Q: What does r²SCAN+U give for a neutral missing nickel atom (VNi) in MgNi₄O₈ in R-3m, rhombohedral (site 3b at 0 0 0.5, Ni-rich)?
A: The energy of formation is 5.51 eV.